Computed values

PBEsol on HSE06 geometries gives a F-for-O substitution neighboring a Si antisite on the Hf site in zircon-type HfSiO4 (charge +2, spin 1/2, about C1 symmetry, nucleus: O with 1 Si at 1.64 Å and 2 Hf at 2.15 to 2.23 Å, 2.55 Å from the atom with the most spin) (remark: the sign means little, as η is near 1) an e²qQ/h for ¹⁷O of -1.78 MHz.

r2SCAN on HSE06 geometries predicts that Y on Zr's site next to a vacancy of O in HfZrO4 (Pc) (polar orthorhombic phase, Hf and Zr in alternate (001) planes, charge 0, spin 1/2, on the O site with 1 Hf and 2 Zr at a mean 2.11 Å, about C1 symmetry, nucleus: O with 2 Zr at 2.06 to 2.28 Å and 2 Hf at 2.13 to 2.25 Å, 5.48 Å from the atom with the most spin) has an e²qQ/h for ¹⁷O of -1.13 MHz and a Voronoi spin population of the atom of 0.011 electrons.

r2SCAN on HSE06 geometries predicts that a Sc-for-Hf substitution neighboring an O vacancy in HfO2 (Pca21, No. 29) (charge +2, spin 1/2, on the O site with 3 Hf at a mean 2.10 Å, about C1 symmetry, nucleus: O with 4 Hf at 2.14 to 2.21 Å, 2.69 Å from the atom with the most spin) (remark: the electron may be partly the host's own) has an e²qQ/h for ¹⁷O of -1.81 MHz and a Voronoi spin population of the atom of 0.020 electrons.

r2SCAN on HSE06 geometries predicts that a Hf-for-Al substitution neighboring a N-for-O substitution in alpha-Al2O3 (R-3c, No. 167) (charge +1, spin 1/2, about C1 symmetry, nucleus: O with 4 Al at 1.86 to 1.98 Å, 2.66 Å from the atom with the most spin) has an e²qQ/h for ¹⁷O of 2.33 MHz and a Voronoi spin population of the atom of 0.022 electrons.

r2SCAN on HSE06 geometries predicts that an Os-for-Si substitution in low quartz (SiO2) (charge -1, spin 3/2, about C2 symmetry, nucleus: O with 1 Si at 1.60 Å and 1 Os at 1.93 Å, 1.93 Å from the atom with the most spin, mean of 2 alike) has an e²qQ/h for ¹⁷O of -3.73 MHz and a Voronoi spin population of the atom of 0.188 electrons.

r2SCAN on HSE06 geometries predicts that a C-for-O substitution neighboring a N-for-O substitution in monoclinic ZrO2 (charge +2, spin 1/2, on the O site with 3 Zr at a mean 2.09 Å and the O site with 3 Zr at a mean 2.09 Å, about C1 symmetry, nucleus: O with 3 Zr at 2.08 to 2.18 Å, 2.64 Å from the atom with the most spin) has an e²qQ/h for ¹⁷O of 0.63 MHz and a Voronoi spin population of the atom of 0.018 electrons.

HSE06 hybrid DFT gives an Ag-for-Ga substitution in monoclinic Ga2O3 (charge +1, spin 1/2, on the Ga site with 6 O at a mean 2.00 Å, about C1 symmetry, nucleus: O with 2 Ga at 1.87 to 2.00 Å and 1 Ag at 2.00 Å, 3.23 Å from the atom with the most spin) (remark: the sign means little, as η is near 1) an e²qQ/h for ¹⁷O of 8.38 MHz and an asymmetry of the EFG tensor of 0.99.